Formula & Symmetry & Method & Remark & Bulk over shear modulus & Longitudinal sound speed [km/s] & Transverse sound speed [km/s] & Mean sound speed [km/s] & Debye temperature [K] & Minimum lattice thermal conductivity [W/(m K)] \\
\hline
Sn$_{2}$AgCoSc$_{2}$ & P3m1 & r2SCAN & metallic, and in good metals electrons carry most of the heat & 1.87 & 4.54 & 2.54 & 2.82 & 309 & 0.72 \\
Mo$_{2}$Rb$_{3}$Br$_{9}$ & P6$_{3}$/mmc & r2SCAN+U+rVV10 & - & 3.64 & 2.27 & 1.02 & 1.15 & 108 & 0.24 \\
Mn$_{2}$YCaO$_{6}$ & Pmn2$_{1}$ & r2SCAN+U & metallic, and in good metals electrons carry most of the heat & 2.40 & 7.53 & 3.90 & 4.36 & 588 & 1.7 \\
tetragonal VPbO$_{3}$ & - & r2SCAN+U & - & 1.45 & 4.10 & 2.46 & 2.72 & 338 & 0.88 \\
NbSrBaO$_{4}$ & I4mm & r2SCAN & metallic, and in good metals electrons carry most of the heat & 2.15 & 6.00 & 3.22 & 3.59 & 430 & 1.1 \\
Cr$_{3}$W$_{4}$ & P6/mmm & r2SCAN & metallic, and in good metals electrons carry most of the heat & 2.79 & 5.48 & 2.70 & 3.03 & 373 & 1.0 \\
Sn$_{2}$Ni$_{2}$NbSc & R3m & r2SCAN & - & 1.66 & 5.57 & 3.22 & 3.58 & 404 & 0.97 \\
GaZnPt$_{2}$ & P4/mmm & r2SCAN & metallic, and in good metals electrons carry most of the heat & 2.99 & 4.38 & 2.11 & 2.37 & 290 & 0.81 \\